{"formula": "gas-phase dissociative ionization e⁻ + MgH(OMe) → MgH⁺ + OCH3 + 2 e⁻", "xc": "B2GP-PLYP-D3(BJ)//ωB97X-D3(BJ)", "remark": "not checked against measurements", "thermochemical reaction threshold ΔE(0 K) [eV]": 11.14}